hexagonal Zr₁₀Al₃Sb₃ (zirconium aluminum antimonide) (#189) | DFT (PBE) | length of lattice vector a 8.381 Å | c 5.728 Å
orthorhombic YSc₂In₂N₅ (yttrium scandium indium nitride) (#44), (010)-oriented surface, 4.6 Å thin film | PW91 | calculated band gap 1.01 eV
orthorhombic PdNiSi₂ (palladium nickel silicide) (#31), (100)-oriented surface, 3.4 Å thin film | DFT (PBE) | mean NN distance 2.237 Å | vertical distance between the film's topmost and bottommost nuclei 1.938 Å | smallest interatomic separation 2.189 Å
VTiSi2 (Cmmm) | DFT (PBEsol) (remark: doubtful: the k-mesh, or the interpolation on it, may be too coarse) | average DOS within approximately ±0.2 eV of the Fermi level 0.638 states/eV per atom
ZrGeO4 (I41/a), (001) surface, 10.5 Å film | HSE06@PBE | ionization potential (IP) 8.75 eV
monoclinic Mg₄Se₃Te (#8), v_Mg× (site 1 of 4), 32 atoms per supercell | DFT (PBEsol) | average outward displacement of the defect's nearest neighbors -0.210 Å | maximum atomic displacement in the host lattice 0.535 Å
ZnPb (Pm-3m) | r2SCAN meta-GGA (remark: doubtful) | average DOS within approximately ±0.4 eV of the Fermi level 0.452 states/eV per atom
cubic W (tungsten) (#229), (111)-oriented surface, 6.4 Å thin film | spline MEAM (force field) | surface energy per unit area 3.83 J/m2 [experimental value: W (Im-3m): mean surface energy = 2.765 J/m²]
orthorhombic Na₂AuAs (sodium gold arsenide) (#63), v_Au×, 32 atoms per supercell, pure elements as reference | DFT (PBE) | energy of formation 1.29 eV
trigonal ScCu₂InO₄ (scandium copper indium oxide) (#164) | MACE-MPA-0 (machine-learned potential) | softest optical mode frequency at q = 0 (negative if unstable) 36.12 1/cm
orthorhombic HfZrO₄ (HZO) (#59), (010)-oriented surface, 3.6 Å thin film | revPBE | electron affinity (EA) 2.23 eV
Be (P63/mmc), (11-20) surface, 3.4 Å film | DFT (PBEsol) | average DOS within approximately ±0.2 eV of the Fermi level 0.160 states/eV per atom